Relaxed structures from a DFT study of an O vacancy holding one H in amorphous Sn-Zn oxide (Sn:Zn = 1:1)

They can include metastable forms and reference structures, such as a clean host or a free molecule. Learned potentials proposed many of the starting structures, and made any amorphous part.

A periodic cell (HO92Sn31Zn31, charge +1), relaxed in r2SCAN:
155
Lattice="12.501 0 0 0 12.501 0 0 0 12.501" pbc="T T T"
Zn 2.718 0.429 0.228
Zn 5.114 3.057 0.247
O 1.325 11.546 0.167
O 10.274 3.878 0.338
O 5.737 1.109 0.414
Zn 10.424 9.399 0.382
Zn 1.119 9.5 0.432
O 1.253 7.157 0.61
Zn 4.592 10.562 0.732
O 11.145 0.495 0.766
Sn 11.845 2.592 0.827
O 8.162 5.541 0.785
O 3.341 2.227 0.872
Zn 2.317 3.841 1.014
O 0.428 4.261 1.086
Sn 7.248 12.455 1.144
Sn 8.494 3.512 1.172
O 8.603 1.507 1.325
O 4.622 7.138 1.337
O 2.755 9.355 1.522
O 11.93 9.941 1.506
O 10.8 6.68 1.619
O 6.329 10.677 1.618
Zn 6.536 6.955 1.682
Sn 0.23 12.007 1.735
O 3.772 12.085 1.774
O 0.848 1.491 1.858
O 7.909 8.251 1.954
O 8.843 11.453 1.972
Sn 0.142 6.001 2.07
Sn 2.892 7.443 2.201
O 5.274 3.219 2.26
Sn 4.614 1.275 2.423
O 2.397 5.413 2.414
Sn 9.962 0.618 2.561
O 10.987 2.409 2.697
Zn 9.398 7.377 2.885
Zn 3.032 10.661 2.936
O 6.488 0.622 2.996
Sn 7.662 9.941 2.985
O 8.262 3.825 3.123
O 0.927 7.54 3.169
O 1.422 11.587 3.347
Zn 11.297 9.724 3.377
O 11.397 11.872 3.378
O 6.415 6.052 3.456
Zn 0.387 2.257 3.598
O 11.772 5.018 3.571
Sn 6.251 4.134 3.695
O 9.509 9.237 3.814
Zn 9.841 4.505 4.065
O 3.296 8.062 4.111
Zn 2.915 4.804 4.219
O 3.935 1.226 4.308
O 9.303 1.021 4.39
O 4.291 10.691 4.364
O 9.194 6.366 4.547
O 6.666 8.724 4.539
O 1.482 3.455 4.662
O 7.707 11.199 4.65
Sn 7.372 0.699 4.904
O 6.54 2.583 4.922
O 4.615 4.432 4.955
O 0.032 9.604 5
Sn 0.344 11.738 5.022
Zn 7.285 6.793 5.053
Sn 1.32 7.843 5.147
O 0.119 1.253 5.276
Sn 4.753 8.935 5.308
Sn 0.148 4.87 5.352
Zn 8.487 9.647 5.587
O 10.775 3.87 5.703
O 1.99 5.912 5.668
Sn 3.919 12.21 5.684
Zn 10.57 1.149 5.839
Zn 4.528 2.599 5.83
O 12.15 6.829 5.821
Zn 10.243 6.867 6.091
O 2.035 11.482 6.155
O 5.869 0.136 6.266
Zn 1.4 2.214 6.543
O 5.146 7.41 6.514
O 2.546 8.622 6.536
O 11.493 11.773 6.523
Zn 7.362 3.36 6.596
O 7.359 5.413 6.63
O 8.18 1.547 6.666
O 9.845 8.689 6.677
O 3.261 1.367 6.804
Zn 5.216 5.383 6.787
Zn 11.404 9.815 6.794
O 4.579 10.448 6.917
O 0.44 4.038 7.172
O 5.491 3.458 7.287
O 7.466 9.678 7.262
O 10.689 1.687 7.737
Sn 10.875 3.765 7.728
Sn 2.183 10.191 7.742
Sn 6.381 11.245 7.675
Zn 1.868 5.4 7.778
O 10.2 5.778 7.848
Zn 3.919 7.68 8.005
O 0.319 9.652 8.141
Zn 12.03 0.245 8.271
O 8.855 3.548 8.284
O 3.824 5.79 8.28
Sn 8.965 8.934 8.531
Sn 8.72 1.489 8.638
O 1.015 1.591 8.55
Sn 8.215 5.508 8.569
O 7.966 12.102 8.577
Zn 3.011 1.148 8.784
O 10.116 10.637 8.776
O 2.494 3.679 8.979
O 7.834 7.381 8.963
O 2.719 11.669 8.996
Zn 5.711 3.019 9.078
O 3.248 9.075 9.098
O 0.91 6.356 9.238
Zn 11.445 6.435 9.299
O 10.716 8.226 9.445
O 5.513 11.541 9.44
O 6.482 4.859 9.477
O 11.6 3.968 9.561
O 7.046 1.817 9.773
Sn 11.728 9.939 9.902
O 12.414 11.817 9.888
O 4.386 1.879 10.01
Sn 0.803 3.079 9.962
Sn 3.613 4.9 10.12
O 7.906 9.722 10.125
O 9.757 0.758 10.243
Sn 3.917 10.592 10.226
Sn 8.877 11.44 10.355
O 8.839 5.452 10.665
Sn 5.77 0.614 10.84
O 3.146 6.72 10.902
Sn 1.177 6.345 11.242
Zn 7.79 8.175 11.194
H 0.424 9.212 11.226
Zn 11.485 0.295 11.252
O 11.7 6.186 11.323
O 1.881 4.395 11.371
Sn 6.94 5.153 11.422
O 0.11 2.002 11.522
O 10.458 10.735 11.473
O 4.871 4.578 11.595
O 4.086 12.077 11.562
O 7.391 12.063 11.642
O 4.537 9.442 11.683
O 6.416 7.033 11.812
Zn 4.539 7.552 11.939
O 9.472 7.986 12.111
O 7.073 3.359 12.295
Sn 9.972 6.053 12.316

A periodic cell (HO92Sn31Zn31, charge +1), relaxed in HSE06:
155
Lattice="12.501 0 0 0 12.501 0 0 0 12.501" pbc="T T T"
Zn 2.751 0.417 0.225
Zn 5.116 3.05 0.244
O 1.33 11.569 0.196
O 10.269 3.879 0.349
O 5.75 1.103 0.389
Zn 10.426 9.421 0.356
Zn 1.113 9.536 0.453
O 1.229 7.121 0.631
Zn 4.636 10.587 0.696
O 11.144 0.51 0.773
Sn 11.834 2.6 0.832
O 8.168 5.543 0.784
O 3.352 2.217 0.897
Zn 2.304 3.823 1.056
O 0.418 4.258 1.113
Sn 7.264 12.474 1.13
Sn 8.495 3.525 1.175
O 8.604 1.523 1.328
O 4.602 7.131 1.346
O 2.734 9.328 1.532
O 11.92 9.972 1.5
O 10.793 6.663 1.633
O 6.356 10.7 1.606
Zn 6.509 6.962 1.719
Sn 0.226 12.04 1.74
O 3.803 12.08 1.767
O 0.83 1.514 1.864
O 7.878 8.262 1.975
O 8.843 11.478 1.973
Sn 0.131 5.997 2.083
Sn 2.876 7.43 2.209
O 5.288 3.2 2.264
Sn 4.631 1.266 2.422
O 2.401 5.41 2.432
Sn 9.959 0.631 2.56
O 10.976 2.41 2.692
Zn 9.381 7.39 2.887
Zn 3.025 10.665 2.912
O 6.501 0.629 2.983
Sn 7.665 9.96 2.978
O 8.256 3.84 3.115
O 0.929 7.521 3.18
O 1.418 11.601 3.338
Zn 11.293 9.763 3.373
O 11.404 11.899 3.375
O 6.407 6.026 3.474
Zn 0.362 2.271 3.609
O 11.781 5.025 3.588
Sn 6.247 4.116 3.696
O 9.503 9.257 3.793
Zn 9.834 4.532 4.075
O 3.292 8.049 4.113
Zn 2.911 4.806 4.244
O 3.963 1.196 4.299
O 9.3 1.006 4.388
O 4.266 10.674 4.362
O 6.656 8.738 4.533
O 9.186 6.388 4.559
O 7.702 11.204 4.633
O 1.465 3.464 4.68
Sn 7.375 0.698 4.895
O 6.561 2.579 4.918
O 4.62 4.404 4.953
O 0.046 9.614 4.989
Sn 0.366 11.736 5.019
Zn 7.269 6.785 5.062
Sn 1.323 7.839 5.143
O 0.13 1.238 5.275
Sn 4.753 8.931 5.29
Sn 0.146 4.883 5.366
Zn 8.477 9.643 5.574
O 10.777 3.918 5.719
O 1.979 5.918 5.678
Sn 3.928 12.192 5.674
Zn 10.573 1.093 5.842
Zn 4.548 2.577 5.835
O 12.157 6.84 5.82
Zn 10.249 6.87 6.103
O 5.876 0.115 6.247
O 2.047 11.469 6.153
Zn 1.402 2.218 6.535
O 5.138 7.405 6.486
O 2.528 8.623 6.531
O 11.513 11.77 6.508
Zn 7.362 3.353 6.607
O 8.173 1.53 6.665
O 7.363 5.409 6.65
O 9.849 8.701 6.674
O 3.266 1.343 6.785
Zn 5.222 5.363 6.808
Zn 11.422 9.812 6.786
O 4.599 10.44 6.893
O 0.435 4.045 7.175
O 5.496 3.442 7.297
O 7.478 9.687 7.261
O 10.683 1.69 7.724
Sn 10.875 3.761 7.727
Sn 2.184 10.181 7.737
Sn 6.386 11.241 7.66
Zn 1.851 5.4 7.801
O 10.205 5.771 7.865
Zn 3.93 7.676 7.983
O 0.327 9.675 8.149
Zn 12.036 0.259 8.27
O 8.864 3.542 8.279
O 3.818 5.79 8.309
Sn 8.976 8.946 8.52
Sn 8.716 1.487 8.626
O 1.026 1.6 8.557
Sn 8.231 5.504 8.573
O 7.956 12.104 8.57
Zn 3.017 1.131 8.768
O 10.112 10.648 8.765
O 2.483 3.686 9.011
O 7.878 7.379 8.954
O 2.728 11.646 8.99
Zn 5.723 3.021 9.096
O 3.272 9.081 9.074
O 0.903 6.347 9.277
Zn 11.437 6.456 9.316
O 10.723 8.256 9.439
O 5.526 11.522 9.425
O 11.603 3.945 9.55
O 6.522 4.851 9.472
O 7.06 1.805 9.775
Sn 11.721 9.965 9.893
O 12.402 11.831 9.891
O 4.404 1.84 9.99
Sn 0.795 3.075 9.965
Sn 3.566 4.922 10.141
O 7.926 9.717 10.114
O 9.744 0.752 10.22
Sn 3.936 10.584 10.204
Sn 8.87 11.44 10.334
O 8.838 5.465 10.678
Sn 5.784 0.599 10.822
O 3.111 6.709 10.949
Zn 11.462 0.317 11.247
Zn 7.808 8.144 11.161
H 0.394 9.227 11.215
O 11.678 6.179 11.336
Sn 1.147 6.32 11.275
O 1.853 4.388 11.383
Sn 6.944 5.151 11.412
O 10.445 10.748 11.449
O 0.089 2.024 11.525
O 4.877 4.537 11.534
O 4.111 12.058 11.545
O 7.4 12.062 11.633
O 4.507 9.44 11.674
O 6.408 7.017 11.782
Zn 4.538 7.552 11.948
O 9.469 7.984 12.13
O 7.072 3.385 12.313
Sn 9.961 6.058 12.333

A periodic cell (HO92Sn31Zn31, net moment 1 μB), relaxed in r2SCAN:
155
Lattice="12.501 0 0 0 12.501 0 0 0 12.501" pbc="T T T"
O 1.293 11.793 0.141
Zn 2.752 0.546 0.226
Zn 5.157 3.078 0.237
Zn 1.397 9.811 0.212
O 10.285 3.878 0.29
Zn 10.678 9.419 0.331
O 5.731 1.125 0.397
O 1.288 7.108 0.624
Zn 4.621 10.581 0.738
O 11.149 0.536 0.785
Sn 11.845 2.606 0.816
O 8.23 5.571 0.772
O 3.368 2.296 0.888
Zn 2.318 3.887 1.03
O 0.424 4.274 1.064
Sn 7.249 12.485 1.136
Sn 8.521 3.547 1.17
O 8.592 1.539 1.324
O 4.554 7.091 1.313
O 2.841 9.424 1.502
O 12.129 10.002 1.46
O 10.81 6.642 1.627
O 6.352 10.698 1.624
Zn 6.434 6.966 1.741
Sn 0.249 12.079 1.769
O 3.775 12.134 1.783
O 0.843 1.567 1.903
O 7.837 8.262 1.853
O 8.847 11.494 1.964
Sn 0.152 5.99 2.078
Sn 2.833 7.482 2.154
O 5.321 3.229 2.267
Sn 4.63 1.304 2.438
O 2.367 5.423 2.454
Sn 9.955 0.648 2.563
O 10.957 2.45 2.693
Zn 9.358 7.364 2.818
Sn 7.71 9.949 2.95
Zn 3.034 10.712 2.935
O 6.493 0.621 3.002
O 8.267 3.849 3.123
O 0.895 7.574 3.156
Zn 11.345 9.714 3.297
O 1.438 11.646 3.373
O 11.391 11.881 3.373
O 6.389 6.047 3.477
Zn 0.335 2.305 3.634
O 11.792 5.003 3.584
Sn 6.274 4.124 3.73
O 9.542 9.208 3.689
Zn 9.843 4.523 4.078
O 3.288 8.061 4.058
Zn 2.916 4.816 4.239
O 3.945 1.233 4.323
O 4.309 10.701 4.341
O 9.289 1.036 4.394
O 9.167 6.383 4.523
O 6.687 8.74 4.514
O 7.753 11.183 4.63
O 1.485 3.457 4.706
Sn 7.367 0.661 4.917
O 6.549 2.551 4.932
O 4.613 4.399 4.971
O 0.014 9.614 4.969
Sn 0.326 11.737 5.035
Zn 7.25 6.786 5.09
Sn 1.301 7.857 5.13
O 0.097 1.254 5.294
Sn 4.73 8.93 5.264
Sn 0.141 4.878 5.377
Zn 8.376 9.622 5.616
O 10.776 3.84 5.693
O 1.98 5.928 5.68
Sn 3.903 12.196 5.681
Zn 4.518 2.566 5.847
O 12.13 6.843 5.809
Zn 10.542 1.122 5.859
Zn 10.216 6.897 6.075
O 2.021 11.465 6.15
O 5.859 0.104 6.275
O 5.201 7.373 6.412
O 2.586 8.623 6.459
O 11.458 11.767 6.523
Zn 1.398 2.22 6.553
Zn 7.35 3.278 6.623
O 7.334 5.301 6.565
O 9.768 8.71 6.648
O 8.182 1.472 6.697
O 3.243 1.334 6.82
Zn 5.232 5.315 6.784
Zn 11.344 9.806 6.773
O 4.535 10.441 6.884
O 0.428 4.047 7.189
O 5.48 3.386 7.32
O 7.402 9.702 7.317
Sn 10.863 3.733 7.721
Sn 2.206 10.14 7.72
Sn 6.288 11.232 7.747
O 10.679 1.669 7.756
Zn 1.894 5.434 7.77
O 10.187 5.733 7.796
Zn 4.103 7.675 7.981
O 0.313 9.618 8.059
Zn 12.029 0.245 8.271
O 8.843 3.507 8.301
O 3.88 5.793 8.261
Sn 8.207 5.475 8.519
O 1.014 1.602 8.561
O 7.684 7.326 8.602
Sn 8.883 8.861 8.571
Sn 8.688 1.448 8.681
O 7.889 12.068 8.657
Zn 2.979 1.056 8.798
O 10.058 10.565 8.803
O 2.488 3.726 8.962
O 3.345 9.028 9.012
O 2.661 11.603 9.013
Zn 5.676 2.992 9.129
O 0.926 6.369 9.226
Zn 11.451 6.367 9.276
O 10.653 8.126 9.358
O 6.5 4.83 9.478
O 5.374 11.471 9.483
O 11.598 3.997 9.553
O 7.001 1.78 9.807
Sn 11.716 9.866 9.857
O 12.381 11.782 9.851
O 4.334 1.828 10.022
Sn 0.809 3.106 9.961
Sn 3.627 4.92 10.111
O 9.739 0.723 10.253
O 7.936 9.61 10.254
Sn 3.724 10.481 10.363
Sn 8.859 11.389 10.383
O 8.851 5.557 10.618
Sn 5.712 0.529 10.83
O 3.179 6.749 10.88
Sn 1.208 6.386 11.231
H 2.064 9.66 11.192
Zn 11.502 0.245 11.263
O 11.732 6.201 11.311
O 1.899 4.425 11.364
Sn 6.975 5.209 11.406
O 0.104 2.015 11.505
O 10.455 10.808 11.513
O 4.895 4.599 11.578
O 4.04 12.037 11.616
Zn 7.773 8.411 11.726
O 4.8 9.455 11.679
O 7.359 12.025 11.651
O 6.446 7.059 11.883
Zn 4.561 7.588 11.928
O 9.594 8.046 12.179
O 7.099 3.418 12.293
Sn 10.008 6.077 12.293

A periodic cell (HO92Sn31Zn31, net moment 1 μB), relaxed in HSE06:
155
Lattice="12.501 0 0 0 12.501 0 0 0 12.501" pbc="T T T"
Zn 2.79 0.529 0.229
Zn 5.158 3.067 0.236
Zn 1.412 9.84 0.216
O 1.307 11.81 0.168
O 10.284 3.875 0.306
Zn 10.662 9.447 0.305
O 5.744 1.115 0.376
O 1.273 7.076 0.642
Zn 4.658 10.584 0.714
O 11.147 0.548 0.79
Sn 11.836 2.61 0.822
O 8.237 5.565 0.768
O 3.378 2.283 0.918
Zn 2.305 3.858 1.089
O 0.417 4.267 1.094
Sn 7.263 12.495 1.122
Sn 8.524 3.554 1.172
O 8.592 1.55 1.328
O 4.539 7.086 1.32
O 2.831 9.4 1.508
O 12.108 10.034 1.452
O 10.807 6.631 1.638
O 6.378 10.715 1.616
Zn 6.405 6.982 1.788
Sn 0.24 12.099 1.768
O 3.812 12.123 1.779
O 0.824 1.58 1.906
O 7.811 8.258 1.909
O 8.847 11.515 1.966
Sn 0.144 5.987 2.089
Sn 2.823 7.47 2.162
O 5.333 3.206 2.272
Sn 4.651 1.289 2.439
O 2.372 5.421 2.471
Sn 9.951 0.658 2.562
O 10.948 2.446 2.689
Zn 9.353 7.379 2.831
Sn 7.712 9.965 2.947
Zn 3.029 10.715 2.917
O 6.509 0.624 2.991
O 8.261 3.862 3.114
O 0.903 7.556 3.163
Zn 11.34 9.755 3.294
O 1.431 11.652 3.358
O 11.398 11.909 3.371
O 6.381 6.018 3.497
Zn 0.319 2.313 3.642
O 11.799 5.015 3.599
Sn 6.269 4.104 3.728
O 9.538 9.234 3.676
Zn 9.836 4.546 4.087
O 3.289 8.044 4.06
O 3.973 1.202 4.315
Zn 2.913 4.822 4.266
O 4.281 10.681 4.347
O 9.286 1.019 4.393
O 9.164 6.4 4.539
O 6.668 8.748 4.523
O 7.744 11.188 4.614
O 1.468 3.469 4.718
Sn 7.369 0.658 4.911
O 6.569 2.547 4.927
O 4.618 4.373 4.969
O 0.03 9.623 4.955
Sn 0.349 11.737 5.028
Zn 7.239 6.778 5.095
Sn 1.304 7.855 5.125
O 0.112 1.241 5.29
Sn 4.723 8.922 5.261
Sn 0.14 4.891 5.387
Zn 8.366 9.622 5.606
O 10.781 3.883 5.707
O 1.968 5.936 5.689
Sn 3.913 12.179 5.675
O 12.139 6.854 5.805
Zn 10.548 1.079 5.856
Zn 4.535 2.546 5.852
Zn 10.224 6.902 6.088
O 2.033 11.46 6.146
O 5.866 0.082 6.26
O 5.179 7.372 6.408
O 2.569 8.635 6.445
Zn 1.399 2.221 6.547
O 11.48 11.767 6.504
Zn 7.348 3.278 6.629
O 7.337 5.302 6.585
O 9.777 8.725 6.64
O 8.173 1.465 6.693
O 3.25 1.314 6.8
Zn 5.233 5.3 6.804
Zn 11.365 9.808 6.761
O 4.552 10.433 6.869
O 0.423 4.057 7.19
O 5.484 3.376 7.327
O 7.415 9.713 7.314
O 10.673 1.676 7.738
Sn 10.865 3.733 7.721
Sn 2.207 10.137 7.715
Sn 6.29 11.226 7.739
Zn 1.874 5.431 7.795
O 10.195 5.729 7.814
Zn 4.105 7.665 7.986
O 0.32 9.64 8.066
Zn 12.031 0.258 8.266
O 8.853 3.505 8.293
O 3.87 5.787 8.296
Sn 8.224 5.475 8.521
Sn 8.901 8.879 8.548
O 1.021 1.611 8.564
O 7.736 7.329 8.601
O 7.879 12.074 8.644
Sn 8.681 1.451 8.664
Zn 2.986 1.047 8.783
O 10.059 10.581 8.79
O 2.475 3.725 8.994
O 3.349 9.036 8.997
O 2.672 11.59 9
Zn 5.69 2.993 9.142
O 0.918 6.363 9.265
Zn 11.442 6.394 9.293
O 10.657 8.16 9.356
O 11.602 3.978 9.541
O 6.544 4.822 9.472
O 5.381 11.459 9.47
O 7.013 1.768 9.805
Sn 11.711 9.895 9.85
O 12.367 11.8 9.853
O 4.353 1.797 10.006
Sn 0.797 3.098 9.963
Sn 3.579 4.931 10.135
O 9.723 0.725 10.225
O 7.948 9.62 10.216
Sn 3.727 10.477 10.35
Sn 8.851 11.398 10.357
O 8.854 5.568 10.631
Sn 5.724 0.515 10.812
O 3.144 6.732 10.925
H 2.073 9.689 11.168
Zn 11.471 0.268 11.255
O 11.71 6.205 11.328
Sn 1.179 6.357 11.262
O 1.866 4.414 11.371
Sn 6.984 5.198 11.394
O 0.081 2.034 11.509
O 4.902 4.551 11.515
O 10.429 10.826 11.49
Zn 7.774 8.366 11.629
O 4.064 12.023 11.601
O 7.367 12.026 11.64
O 4.788 9.446 11.663
O 6.438 7.035 11.848
Zn 4.558 7.582 11.936
O 9.568 8.047 12.21
O 7.098 3.436 12.311
Sn 9.995 6.088 12.312

A periodic cell (HO92Sn31Zn31, charge -1), relaxed in r2SCAN:
155
Lattice="12.501 0 0 0 12.501 0 0 0 12.501" pbc="T T T"
Zn 5.086 3.131 0.192
O 1.277 11.787 0.152
Zn 2.769 0.525 0.251
O 10.242 3.881 0.296
Zn 1.413 9.817 0.289
O 5.768 1.148 0.38
Zn 10.641 9.401 0.395
O 8.198 5.593 0.74
O 1.244 7.23 0.67
Zn 4.642 10.567 0.736
O 11.118 0.494 0.8
Sn 11.801 2.598 0.808
O 3.387 2.277 0.937
Zn 2.275 3.886 0.92
Sn 8.46 3.568 1.145
O 0.384 4.232 1.133
Sn 7.261 12.49 1.124
O 8.59 1.558 1.326
O 4.566 7.12 1.312
O 2.895 9.448 1.514
O 12.105 10.002 1.492
O 10.785 6.672 1.611
O 6.367 10.706 1.622
Zn 6.43 6.963 1.753
Sn 0.226 12.075 1.783
O 3.81 12.137 1.791
O 0.828 1.543 1.875
O 7.829 8.265 1.862
Sn 0.147 6.017 2.013
O 8.851 11.495 1.97
Sn 2.818 7.483 2.128
O 5.375 3.244 2.244
Sn 4.653 1.328 2.428
O 2.369 5.437 2.404
Sn 9.947 0.652 2.574
O 10.964 2.435 2.703
Zn 9.348 7.357 2.826
Zn 3.061 10.737 2.947
O 6.508 0.621 3.001
Sn 7.701 9.952 2.961
O 8.259 3.869 3.107
O 0.888 7.566 3.188
Zn 11.347 9.706 3.336
O 1.437 11.631 3.368
O 11.387 11.882 3.405
O 6.385 6.057 3.493
Zn 0.359 2.297 3.605
O 11.763 5.079 3.565
Sn 6.271 4.134 3.746
O 9.534 9.21 3.696
O 3.301 8.039 4.045
Zn 9.843 4.533 4.051
Zn 2.918 4.829 4.185
O 3.966 1.23 4.321
O 9.291 1.031 4.409
O 4.315 10.698 4.365
O 9.151 6.39 4.535
O 6.676 8.743 4.525
O 1.486 3.478 4.639
O 7.755 11.184 4.64
Sn 7.366 0.663 4.923
O 6.545 2.549 4.933
O 4.596 4.402 4.964
O 0.023 9.614 4.987
Sn 0.345 11.733 5.043
Zn 7.229 6.777 5.125
Sn 1.314 7.842 5.138
O 0.125 1.252 5.288
Sn 0.141 4.871 5.333
Sn 4.712 8.91 5.274
O 10.768 3.809 5.646
Zn 8.383 9.606 5.616
O 1.994 5.913 5.684
Sn 3.914 12.204 5.694
Zn 10.573 1.105 5.849
Zn 4.48 2.587 5.841
O 12.149 6.83 5.831
Zn 10.235 6.886 6.066
O 2.04 11.458 6.152
O 5.863 0.098 6.289
O 5.215 7.356 6.426
O 2.619 8.634 6.436
O 11.495 11.763 6.546
Zn 1.378 2.22 6.593
O 7.318 5.267 6.561
O 9.792 8.702 6.636
O 8.167 1.461 6.706
Zn 7.307 3.249 6.652
O 3.22 1.343 6.818
Zn 11.362 9.805 6.789
Zn 5.213 5.303 6.874
O 4.555 10.427 6.903
O 0.41 4 7.128
O 5.44 3.373 7.331
O 7.428 9.69 7.321
O 10.698 1.631 7.749
Sn 10.876 3.693 7.675
Zn 1.899 5.466 7.742
Sn 2.246 10.134 7.723
O 10.196 5.697 7.758
Sn 6.316 11.221 7.752
Zn 4.184 7.686 8.034
O 0.355 9.569 8.051
Zn 12.052 0.213 8.326
O 8.875 3.475 8.291
O 3.894 5.845 8.385
Sn 8.241 5.448 8.494
O 7.705 7.302 8.541
O 1.01 1.593 8.632
Sn 8.919 8.817 8.562
O 7.939 12.039 8.648
Sn 8.701 1.431 8.682
Zn 2.978 1.071 8.814
O 10.116 10.5 8.796
O 2.399 3.829 8.917
O 3.351 9.019 9.039
O 2.717 11.609 8.986
Zn 5.617 3.051 9.177
O 0.941 6.379 9.213
Zn 11.458 6.191 9.32
O 10.68 8.038 9.346
O 6.561 4.804 9.43
O 11.597 4.012 9.511
O 5.417 11.473 9.491
O 7.002 1.782 9.77
Sn 11.764 9.745 9.85
O 12.44 11.658 9.863
O 4.34 1.814 10.022
Sn 0.806 3.131 10.023
O 9.796 0.672 10.228
Sn 3.33 5.05 10.242
O 7.967 9.593 10.23
Sn 3.764 10.499 10.378
Sn 8.914 11.352 10.369
O 8.851 5.57 10.603
Sn 5.743 0.545 10.826
O 2.976 6.858 11.043
Sn 0.954 7.361 11.037
Zn 11.572 0.173 11.266
H 2.262 9.845 11.286
O 1.984 4.086 11.439
Sn 6.938 5.233 11.353
O 11.782 6.169 11.355
O 12.477 1.986 11.488
O 4.854 4.641 11.472
O 10.535 10.709 11.473
O 7.416 12.027 11.64
O 4.081 12.057 11.629
Zn 7.739 8.42 11.719
O 4.902 9.469 11.663
O 6.41 7.078 11.815
Zn 4.528 7.616 11.924
O 9.567 8.062 12.169
O 7.042 3.447 12.259
Sn 10.011 6.09 12.267

A periodic cell (HO92Sn31Zn31, charge -1), relaxed in HSE06:
155
Lattice="12.501 0 0 0 12.501 0 0 0 12.501" pbc="T T T"
Zn 2.8 0.511 0.247
Zn 5.091 3.117 0.191
O 1.285 11.804 0.172
O 10.244 3.867 0.302
Zn 1.418 9.845 0.272
O 5.781 1.134 0.36
Zn 10.636 9.419 0.374
O 8.213 5.581 0.723
O 1.231 7.189 0.684
Zn 4.668 10.572 0.712
O 11.116 0.497 0.804
Sn 11.794 2.596 0.813
Zn 2.264 3.869 0.931
O 3.398 2.262 0.958
Sn 8.469 3.571 1.144
Sn 7.273 12.498 1.115
O 0.375 4.222 1.155
O 8.588 1.563 1.334
O 4.539 7.119 1.317
O 2.873 9.427 1.507
O 12.087 10.03 1.486
O 10.78 6.649 1.624
O 6.387 10.718 1.615
Sn 0.218 12.089 1.783
O 3.838 12.126 1.785
O 0.807 1.55 1.88
Zn 6.363 7.017 1.854
O 7.795 8.26 1.915
Sn 0.14 6.003 2.024
O 8.848 11.51 1.973
Sn 2.79 7.473 2.128
O 5.381 3.219 2.25
Sn 4.666 1.313 2.428
O 2.367 5.434 2.419
Sn 9.945 0.656 2.573
O 10.953 2.428 2.696
Zn 9.337 7.365 2.836
Zn 3.052 10.734 2.926
O 6.517 0.622 2.992
Sn 7.698 9.966 2.962
O 8.251 3.886 3.094
O 0.886 7.55 3.193
Zn 11.339 9.743 3.335
O 1.43 11.636 3.356
O 11.393 11.903 3.404
O 6.371 6.029 3.534
Zn 0.342 2.307 3.611
O 11.771 5.081 3.581
Sn 6.266 4.111 3.742
O 9.527 9.229 3.683
O 3.297 8.027 4.037
Zn 9.832 4.558 4.064
Zn 2.911 4.828 4.205
O 3.991 1.2 4.314
O 9.29 1.012 4.408
O 4.284 10.68 4.366
O 6.651 8.757 4.525
O 9.14 6.406 4.555
O 7.749 11.188 4.628
O 1.467 3.485 4.658
Sn 7.369 0.661 4.916
O 6.571 2.546 4.93
O 4.598 4.37 4.959
O 0.035 9.624 4.976
Sn 0.365 11.734 5.037
Sn 1.315 7.837 5.128
Zn 7.211 6.769 5.152
O 0.133 1.241 5.285
Sn 0.137 4.883 5.347
Sn 4.696 8.904 5.267
Zn 8.376 9.606 5.606
O 10.768 3.854 5.667
O 1.981 5.921 5.693
Sn 3.922 12.188 5.686
Zn 4.499 2.566 5.845
O 12.154 6.84 5.826
Zn 10.579 1.063 5.853
Zn 10.239 6.887 6.084
O 2.049 11.456 6.148
O 5.87 0.079 6.273
O 5.203 7.36 6.417
O 2.605 8.651 6.409
O 11.52 11.762 6.534
Zn 1.38 2.23 6.58
O 7.319 5.264 6.593
O 9.803 8.715 6.632
O 8.164 1.45 6.705
Zn 7.312 3.248 6.658
O 3.225 1.326 6.799
Zn 11.389 9.802 6.774
Zn 5.213 5.282 6.895
O 4.569 10.426 6.885
O 0.405 4.009 7.132
O 5.448 3.357 7.34
O 7.44 9.704 7.319
O 10.696 1.639 7.739
Sn 10.88 3.694 7.681
Sn 2.254 10.128 7.712
Sn 6.318 11.219 7.74
Zn 1.881 5.476 7.77
O 10.2 5.692 7.782
Zn 4.214 7.674 8.05
O 0.369 9.586 8.063
Zn 12.067 0.228 8.322
O 8.885 3.471 8.291
O 3.893 5.841 8.412
Sn 8.252 5.445 8.509
O 7.754 7.304 8.526
Sn 8.936 8.834 8.542
O 1.023 1.607 8.642
O 7.929 12.045 8.641
Sn 8.699 1.431 8.671
Zn 2.989 1.061 8.798
O 10.113 10.519 8.777
O 2.383 3.851 8.944
O 3.372 9.03 9.015
O 2.73 11.597 8.966
Zn 5.636 3.046 9.189
O 0.926 6.402 9.237
Zn 11.448 6.207 9.334
O 6.59 4.797 9.442
O 10.688 8.078 9.356
O 11.609 4.001 9.505
O 5.427 11.464 9.477
O 7.019 1.77 9.776
Sn 11.752 9.777 9.833
O 12.433 11.669 9.867
O 4.361 1.786 10.009
Sn 0.804 3.131 10.031
O 9.785 0.667 10.205
O 7.985 9.596 10.202
Sn 3.314 5.053 10.265
Sn 8.908 11.356 10.346
Sn 3.769 10.499 10.361
O 8.852 5.582 10.61
Sn 5.758 0.53 10.812
O 2.953 6.849 11.058
Sn 0.936 7.363 11.058
H 2.256 9.89 11.237
Zn 11.549 0.196 11.257
O 1.981 4.066 11.448
O 4.854 4.614 11.446
Sn 6.947 5.226 11.36
O 11.758 6.186 11.364
O 10.524 10.703 11.438
O 12.461 2.002 11.492
Zn 7.742 8.381 11.648
O 4.881 9.461 11.648
O 4.104 12.045 11.611
O 7.429 12.024 11.633
O 6.399 7.062 11.762
Zn 4.526 7.607 11.926
O 9.544 8.059 12.21
O 7.043 3.459 12.278
Sn 10.002 6.096 12.282
